First-principles data

r2SCAN gives Co2Ga4Ni (space group I4/mmm) a shortest Co–Ga distance of 2.46 Å and a shortest Ni–Ga distance of 2.46 Å.
r2SCAN gives Al3Pt2Y2 (space group C2/m) a density of states at the Fermi level of 0.52 per eV per atom.
HSE06 predicts that Cl6Cu2K2Mg (space group C2/m) has a calculated minimum direct energy gap of 3.75 eV and a calculated band gap including spin-orbit coupling of 3.73 eV.
r2SCAN+rVV10 predicts that Cs2Cu2VTe4 (space group C222) has a magnitude of the V spin magnetic moment with spin-orbit coupling of 1.45 Bohr magnetons and a total spin magnetic moment with spin-orbit coupling of 1.02 μB per formula unit.
r2SCAN predicts that AlRuSc (space group I4mm) has a reflectance dip wavelength of 420 nm and a minimum reflectance of the dip of 42 %.
r2SCAN predicts that Al3C3Cr4Ti2 (space group C2/c) has a magnetization M of 0.00 μB per atom.
r2SCAN predicts that V3GaC (space group Cmcm) has an optical reflectivity R at 450 nm of 51 %, an optical reflectivity R at 550 nm of 52 %, an optical reflectivity R at 633 nm of 54 % and an optical reflectivity R at 650 nm of 54 %.
r2SCAN gives LaMg6Sn6 (space group Immm) a real relative permittivity (n² − k²) at 633 nm of -4.5 and an imaginary part of the dielectric function at 633 nm of 30.
r2SCAN+rVV10 shifted to the HSE06 gap predicts that CHCuN7 (space group P212121) has a direct optical absorption onset E_onset at 1 μm⁻¹ of 3.28 eV, a calculated absorption onset energy minus bandgap of 0.12 eV, a direct optical absorption onset E_onset at 10 μm⁻¹ of 3.28 eV, a direct optical absorption coefficient α at λ = 589 nm of 0.00 per μm and a photovoltaic efficiency limit of a 0.5 μm film from direct optical transitions of 2.3 %.
r2SCAN+rVV10 gives C13H10Cl2O3 (space group P-1) an electron effective mass at 14° from [01−1] of 3.5 m0, a conduction-band effective mass at 13° from the a axis of 9.2 m0 and an electron effective mass at 11° from [011] of 21 m0.
r2SCAN predicts that Ni2PtSi2 (space group P4/mbm) (remark: metallic, and in good metals electrons carry most of the heat) has an electronic thermal conductivity κ_e at 300 K estimated using the Wiedemann-Franz law of 28 W m⁻¹ K⁻¹, a K/G of 3.41, a longitudinal wave speed c_L of 5.38 km s⁻¹, a shear-wave speed c_s of 2.47 km s⁻¹, a v_m of 2.78 km s⁻¹, a T_D of 361 K and a κ_min of 1.1 W m⁻¹ K⁻¹.
r2SCAN gives kotoite-type B2Mg3O6 an electron effective mass for density of states calculations of 0.46 m0, an electron effective density of states (Nc) at 300 K of 7.8e+18 cm^-3, an E_CB2 − E_CB1 of 0.88 eV, a hole effective mass of 4.7 m0, a hole density-of-states effective mass of 8.0 m0 and a VB effective density of states at 300 K of 5.6e+20 cm^-3.
r2SCAN gives CClEuO2 (space group C2/m) an electron effective mass of 9.70 m0.
r2SCAN+rVV10 gives Y6SbTe5 (space group C2/m) a small-sphere absorption in water over the 400–700 nm range of 17 μm²/μm³ and a small-sphere absorption in water over the 700–1350 nm range of 25 μm²/μm³.
r2SCAN+rVV10 predicts that InTe8Zr4 (space group R-3m) has a shortest Zr–Te distance of 2.90 Å and a shortest In–Te distance of 3.10 Å.
r2SCAN gives Al9Co3Y2 (space group Cmcm) a G of 84.6 GPa, a Young's modulus (Y) of 206 GPa, a Poisson ratio of 0.21, a D_calc of 4.57 g/cm^3, a modulus of hydrostatic compression of 119 GPa and a universal elastic anisotropy (A_U) of 0.08.